Simulation summary

According to r2SCAN+rVV10//rev-vdW-DF2, MoF on F/Mo(110) at an F precoverage of 3.6 atoms/nm² (1.12 nm² surface supercell) (remark: the same calculation in rev-vdW-DF2 missed its lab check on clean surfaces) has a formation energy relative to Mo(s), HF(g) and H2(g) of -0.49 eV and an E_ads − E_ads(clean surface), positive if weaker of -0.07 eV.
According to r2SCAN+rVV10, the band of the Si-O stretch of OH bonded to Si (mixed with the motion of the slab's own bonds; the lower in wavenumber of 2 such; one mode per cell) at the reacting site after the step O-H* + Hf(NEtMe)4 → O-Hf(NEtMe)3* + HNEtMe on amorphous SiO2 slab bearing 4.1 OH per square nanometer of surface (1.5 nm² supercell) (remark: not checked against measurements; one small patch, and a learned potential made the glass; the product may have lower forms) has an IR intensity per cell with the field normal to the surface of 4.7 km/mol.
According to r²SCAN, a Ga atom (bonded to 4 O; 3.67 Å from the defect) at an O vacancy holding one H (charge -1; as H on metal; the missing O was bonded to 1 In and 3 Ga; nearest metals Ga at 2.0 Å, Ga at 2.2 Å, Ga at 2.5 Å, In at 2.5 Å and In at 2.9 Å) in amorphous InGaZnO4 (a-InGaZnO4) (remark: such values missed their lab check; a learned potential made the glass; metals trap two of the electrons, and in HSE06 such forms are almost never as stable as charge +1) has a gallium-71 quadrupolar coupling C_Q of 18.3 MHz and a quadrupole asymmetry parameter η of 0.88.
According to rev-vdW-DF2, an ordered monolayer of the alcohol C12H26O (R-OH → RO* + H*, R = dodecyl, H* on a surface anion) on bare monoclinic HfO2(-111) (2.29 molecules per nm², 1 per cell) (remark: not checked against measurements) has a reaction energy per molecule relative to the uncoated surface and gas-phase molecules (negative = favorable) of -2.47 eV and a monolayer formation energy per unit area from the uncoated surface and the gas (negative if favourable) of -5.7 eV/nm².
According to DD-RSH-CAM, interstitial As in α-Al2O3 (space group R-3c) has a r_min(As–O), charge state q = +3 of 1.73 Å, a r_min(As–O), charge state q = +1 of 1.89 Å and a r_min(As–O), charge state q = -1 of 1.76 Å.
At the r2SCAN+rVV10 level, the reaction Si-O + NH3 → Si-NH2 + H-O of one molecule with one Si-O bond in a-SiO2 with OH:Si = 1:6 (Si36O75H6 cell) (single typical site: bond length 1.61 Å, Si under attack with 4 O neighbors, departing O with 2 Si neighbors and a bond angle of 156°) (remark: not checked against measurements; the glass is a bond-switching model) shows a relative energy ΔE of the reactant complex (free gas + empty glass = 0) of -0.36 eV.
At the GGA-PBEsol level, an ordered alloy with Bi on 1 of 16 Si sites in Si (space group Fd-3m) (neutral Si15Bi cell of symmetry F-43m, in tension along [111], other stresses relaxed) shows a true axial stress σ_t under 15% tensile strain of 15.7 GPa, a true axial stress σ_t under 17.5% tensile strain of 15.7 GPa, a true axial stress σ_t under 18.8% tensile strain of 15.6 GPa and a true axial stress σ_t under 20% tensile strain of 15.0 GPa.
According to transition-state theory on r2SCAN+rVV10, the reaction Hf(NMe2)4 → C8H23HfN4* + H* (by C-H scission; Hf(NMe2)4 = tetrakis(dimethylamido)hafnium) at a full inhibitor layer of chlorotrimethylsilane (bound by SiMe3Cl → SiC3H8Cl* + ½ H2; 1.9 per nm²), less one molecule per cell, on bare Ru(0001) surface (at a gas pressure of 10 Pa, in a 1.57 nm² simulation cell) (remark: not checked against measurements; the inhibitors move aside, over an unknown barrier; the reference layer relaxed to a lower form; with estimated vibrations) has an Arrhenius activation energy referenced to the adsorbed state at 250 °C of 0.29 eV, a log10 of the forward prefactor in s⁻¹ at 250 °C, with the adsorbed state as the initial state of 13.1, a log k (base 10, k in s⁻¹) for the surface reaction from the adsorbed state at 250 °C of 10.3, a lg(k_rev/s⁻¹), T = 250 °C of 5.4 and a log10 γ (γ = reaction probability per collision) at 250 °C of 0.0.